Calculated properties

r2SCAN+rVV10 predicts that K2AuBi (space group Cmcm) has a formation energy from the elements of -0.49 eV atom⁻¹.
r2SCAN+rVV10 gives pyrite-type MgSe2 a formation energy from the elements of -1.00 eV atom⁻¹.
HSE06+D3 predicts that BiSbSe3 (space group Pnma) has a formation energy from the elements of -0.35 eV atom⁻¹.
DFT-r2SCAN predicts that SrCa2Rh (space group Pnma) has a formation energy from the elements of -0.25 eV atom⁻¹.
r2SCAN+rVV10 gives koutekite (Cu5As2) a formation energy from the elements of 0.04 eV atom⁻¹.
DFT-r2SCAN gives CaPdCu (space group Imma) a formation energy from the elements of -0.49 eV atom⁻¹.
When DyAlO3 (Pnma) is measured, the formation enthalpy is -1794.6 kJ/mol (perovskite, 298 K). DFT-r2SCAN predicts that DyAlO3 (space group Pnma) has a formation energy from the elements of -3.67 eV atom⁻¹.
DFT-r2SCAN predicts that NiCo2S4 (space group Fd-3m) has a formation energy from the elements of -0.54 eV atom⁻¹.
DFT-r2SCAN gives MgAg3In3 (space group R-3) a formation energy from the elements of -0.09 eV atom⁻¹.
DFT-r2SCAN predicts that CaTi3O7 (space group Pnma) has a formation energy from the elements of -3.29 eV atom⁻¹.
DFT-PBEsol predicts that Sc4NiPt2 (space group I4/mmm) has a formation energy from the elements of -0.82 eV atom⁻¹.
DFT-HSE06 predicts that La3YO6 (space group Ia-3) has a formation energy from the elements of -3.56 eV atom⁻¹.
DFT-r2SCAN predicts that CuIn3P2Te2 (space group P-4m2) has a formation energy from the elements of -0.36 eV atom⁻¹.
DFT-HSE06 predicts that Ag2AlBSe4 (space group I-4) has a formation energy from the elements of -0.45 eV atom⁻¹.
r2SCAN+rVV10 predicts that V2In (space group I4/mmm) has a formation energy from the elements of -0.04 eV atom⁻¹.
DFT-r2SCAN predicts that LiCaP (space group Pnma) has a formation energy from the elements of -1.20 eV atom⁻¹.
DFT-r2SCAN predicts that RbHfF5 (space group Cmce) has a formation energy from the elements of -3.86 eV atom⁻¹.
r2SCANh predicts that Ag2CdGeS4 (space group Pmn21) has a formation energy from the elements of -0.48 eV atom⁻¹.
DFT-r2SCAN gives LiYTe2 (space group R-3m) a formation energy from the elements of -1.54 eV atom⁻¹.
DFT-r2SCAN gives PrPdGeSi (space group Cmcm) a formation energy from the elements of -0.84 eV atom⁻¹.
DFT-r2SCAN predicts that Cd2GeO4 (space group R-3) has a formation energy from the elements of -1.50 eV atom⁻¹.
DFT-r2SCAN gives Zn2WO4 (space group C2/c) a formation energy from the elements of -1.76 eV atom⁻¹.
DFT-r2SCAN predicts that CaNi4P2 (space group P42/mnm) has a formation energy from the elements of -0.72 eV atom⁻¹.
DFT-r2SCAN predicts that NaMg9Al3 (space group C2/m) has a formation energy from the elements of 0.03 eV atom⁻¹.
DFT-HSE06 predicts that Ag3PSe4 (space group Pmn21) has a formation energy from the elements of -0.20 eV atom⁻¹.
DFT-r2SCAN gives Hg4In2O7 (space group P63/mmc) a formation energy from the elements of -0.79 eV atom⁻¹.
DFT-r2SCAN gives La2Pd2O7 (space group Fd-3m) a formation energy from the elements of -2.02 eV atom⁻¹.
Measurements on Ni2Si (anti-PbCl2 type, low-temperature form, Pnma) find a formation enthalpy of -132 kJ/mol, or -0.455 eV/atom (298 K). DFT-r2SCAN predicts that hexagonal Ni2Si has a formation energy from the elements of -0.48 eV atom⁻¹.
HSE06+D3 gives KSbS2 (space group C2/c) a formation energy from the elements of -0.84 eV atom⁻¹.
DFT-r2SCAN gives ordered In0.25Ga0.75N (space group Cm) a formation energy from the elements of -0.46 eV atom⁻¹.
r2SCAN+rVV10 predicts that ZnInGeAs3 (space group Cm) has a formation energy from the elements of -0.24 eV atom⁻¹.
r2SCANh gives ordered CdSn0.5Si0.5P2 (space group I-4) a formation energy from the elements of -0.24 eV atom⁻¹.